Calculated properties

| formula | space group | theory | plasma energy [eV] | r.m.s. Fermi speed [×10⁵ m/s] | resistivity–mean free path product (ρλ) [×10⁻¹⁶ Ω m²] | lowest Drude plasma frequency [eV] | ωp,max [eV] | best-axis ρλ [×10⁻¹⁶ Ω m²] |
|---|---|---|---|---|---|---|---|---|
| Mg4MnAu5 | P4/mmm | DFT-r2SCAN | 6.96 | 10.5 | 11.3 | 6.42 | 7.22 | 9.95 |
| monoclinic Sn2InMg3 | C2/c | DFT-r2SCAN | 5.12 | 8.90 | 18.0 | 4.02 | 6.43 | 12.7 |
| hexagonal Cd3Gd | P6_3/mmc | DFT-r2SCAN | 3.98 | 5.72 | 18.8 | 3.97 | 4.01 | 17.9 |
| Ba2Mg3Ga2 | C2/m | DFT-r2SCAN | 3.38 | 5.14 | 23.9 | 2.39 | 3.83 | 19.0 |